Formula & Space group & Case & Theory & Surface energy [J/m^2] \\
\hline
Cd2TeS & #160 & (01-18) surface & DFT-r2SCAN & 0.28 \\
Ti5MoGa2H2 & P4/mmm & (301) surface & DFT-r2SCAN & 2.01 \\